DFT results

scandium(III) sulfide (Fddd, No. 70), Ge on the S site (GeS) (site 2 of 2), site fraction 1/24; r2SCAN+D3(BJ); cell spin magnetic moment: 2 μB; maximum spin magnetic moment on a single atom: 0.703 μB
In4Ga3N7 (Cm, No. 8); r2SCAN meta-GGA; unit cell dimension a: 5.853 angstrom; b lattice parameter: 3.380 angstrom; lattice parameter c: 19.58 angstrom
SrIrIn2, (001) thin film, t ≈ 8 Å, outermost In atoms replaced with Al; HSE06 hybrid DFT; calculated bandgap energy: 0.00 eV
SrMg4Ge3 (P4/mmm, No. 123), Ca on the Sr site (CaSr), site fraction 1/4; DFT (PBEsol); substitution energy E_sub: 0.32 eV